| compound | symmetry | case | theory | remark | result |
|---|---|---|---|---|---|
| wurtzite aluminum nitride | P6<sub>3</sub>mc | substitutional Zn on the Al site | r2SCAN, against HSE06's band edges | - | defect's acceptor level, above the valence-band top 1.30 eV; defect's deepest level, from the nearer band edge 1.30 eV |
| AgMoO<sub>2</sub>(PO<sub>4</sub>) | P2<sub>1</sub>/c | substitutional Si on the P site | r2SCAN, against HSE06's band edges | - | defect's acceptor level, above the valence-band top 1.09 eV; defect's deepest level, from the nearer band edge 1.09 eV; peak of the defect's emission 1.18 eV; defect's classical barrier to capture 0.32 eV |
| CaSi<sub>2</sub>O<sub>5</sub> | P-1 | interstitial Br atom | r2SCAN, against HSE06's band edges | - | defect's acceptor level, above the valence-band top 3.09 eV; defect's deepest level, from the nearer band edge 3.09 eV |
| β-Si3N4 | P63/m | Tl on Si's site | r2SCAN, against HSE06's band edges | - | defect's acceptor level, above the valence-band top 1.07 eV; defect's deepest level, from the nearer band edge 1.07 eV; peak of the defect's emission 3.93 eV; defect's classical barrier to capture 4.96 eV |
| half-Heusler YAuSn | F-43m | interstitial H | a hydrogen-like model (on r2SCAN's band mass) | a hydrogen-like estimate | defect's acceptor level, above the valence-band top 0.02 eV; defect's deepest level, from the nearer band edge 0.02 eV |
| CaZnOS | P63mc | Sb on S's site | r2SCAN, against HSE06's band edges | - | defect's acceptor level, above the valence-band top 1.70 eV; defect's deepest level, from the nearer band edge 1.70 eV; peak of the defect's emission 1.71 eV; defect's classical barrier to capture 1.17 eV |
| diamond cubic Si | Fd-3m | V on Si's site | r2SCAN, against HSE06's band edges | - | defect's acceptor level, above the valence-band top 0.54 eV; defect's deepest level, from the nearer band edge 0.54 eV |
| strontium gallate | P2<sub>1</sub>/c | substitutional Na on the Sr site | r2SCAN, against HSE06's band edges | - | defect's acceptor level, above the valence-band top 1.66 eV; defect's deepest level, from the nearer band edge 1.66 eV |
| CdZn<sub>2</sub>Se<sub>3</sub> | Cc | substitutional Ag on the Zn site | r2SCAN+rVV10, against HSE06's band edges | - | defect's acceptor level, above the valence-band top 0.69 eV; defect's deepest level, from the nearer band edge 0.69 eV; peak of the defect's emission 1.22 eV; defect's classical barrier to capture 2.18 eV |
| olivine Er<sub>2</sub>ZnS<sub>4</sub> | - | substitutional Ag on the Zn site | r2SCAN, against HSE06's band edges | 4f levels left out | defect's acceptor level, above the valence-band top 0.73 eV; defect's deepest level, from the nearer band edge 0.73 eV |
| MgHfN<sub>2</sub> | I4<sub>1</sub>/amd | substitutional Co on the Hf site | r2SCAN, against HSE06's band edges | - | defect's acceptor level, above the valence-band top 0.56 eV; defect's deepest level, from the nearer band edge 0.56 eV |
| Hg2BeTe3 | Cmc21 | P on Te's site | a hydrogen-like model (on r2SCAN+rVV10's band mass) | a hydrogen-like estimate | defect's acceptor level, above the valence-band top 0.02 eV; defect's deepest level, from the nearer band edge 0.02 eV |
| beta-gallium oxide | C2/m | substitutional Be on the Ga site | r2SCAN, against HSE06's band edges | - | defect's acceptor level, above the valence-band top 1.60 eV; defect's deepest level, from the nearer band edge 1.60 eV |
| Zr2ON2 | C2/m | Pb on Zr's site | r2SCAN, against HSE06's band edges | - | defect's acceptor level, above the valence-band top 2.33 eV |
| Cd<sub>3</sub>BeSe<sub>4</sub> | P-43m | substitutional N on the Se site | r2SCAN+rVV10, against HSE06's band edges | - | defect's acceptor level, above the valence-band top 0.26 eV; defect's deepest level, from the nearer band edge 0.26 eV |
| Al<sub>2</sub>CS | I-42d | substitutional Ca on the Al site | r2SCAN, against HSE06's band edges | - | defect's acceptor level, above the valence-band top 1.80 eV; defect's deepest level, from the nearer band edge 0.73 eV; peak of the defect's emission 1.44 eV; defect's classical barrier to capture 1.45 eV |